1. TaTi3Ge2Si6 (No. 21), neutral V_{Ge}, 24-atom cell: r2SCAN DOS within ~0.4 eV of EF 0.406 states/eV per atom
2. La2Ir4InAs3 (P-4m2), neutral As vacancy (5-fold site), 30-atom cell: PBEsol DOS within ~0.4 eV of EF 0.463 states/eV per atom
3. Zr2Hf6C4N (No. 12): HSE06 (remark: doubtful: the average over energy may be far from the value at the Fermi level itself, and can even change the other way) DOS within ~0.4 eV of EF 0.266 states/eV per atom
4. Al5Co6Ti (No. 65), neutral V_{Al} (site 3 of 3), 36-atom cell: HSE12s DOS within ~0.4 eV of EF 0.222 states/eV per atom
5. PdRh4V5 (No. 123): LAK DOS within ~0.4 eV of EF 0.983 states/eV per atom
6. Ni2CoV2Si4 (No. 156): LDA DOS within ~0.4 eV of EF 0.697 states/eV per atom, degree of spin polarisation around EF 14.22 %, maximum spin magnetic moment on a single atom 0.642 Bohr magnetons
7. Al2Ca6O (No. 12): r2SCAN DOS within ~0.4 eV of EF 0.710 states/eV per atom
8. Pd4Sr2GeAs3 (No. 115): r2SCAN+SOC DOS within ~0.4 eV of EF 0.492 states/eV per atom
9. InAu2Ba (No. 166), La_{Ba}, 1 in 8: r2SCAN+D4 DOS within ~0.4 eV of EF 0.561 states/eV per atom
10. Rh6SrGe3Si (No. 187), neutral C_{i}, 33-atom cell: HSE06 DOS within ~0.4 eV of EF 0.266 states/eV per atom
11. Sc3AsSeS (No. 44): HSE06 DOS within ~0.4 eV of EF 0.368 states/eV per atom, Hill shear modulus 58.56 GPa, VRH Young's modulus 145.8 GPa, ΔE_mix vs. Immm Sc3AsSe2 and Immm Sc3AsS2 4.015 meV per atom, Poisson's ratio (Hill) 0.245, isotropic aggregate VP 6.142 km/s
12. SnPtS2Te2 (Imm2): PBEsol DOS within ~0.4 eV of EF 0.280 states/eV per atom